Computed values

compound & space group & system & theory & frequency of the lowest Γ-point optical mode (negative values denote imaginary frequencies) [cm^-1] \\
\hline
Hg$_3$STe$_2$ & P3m1 & +1.5% uniaxial strain along [0001], other dimensions held & PBEsol & 19.26 \\
titanium arsenide (TiAs) & Fm$\bar{3}$m & -1.5% biaxial strain in the (001) plane & PET-OMat-S (machine-learned potential) & 246.7 \\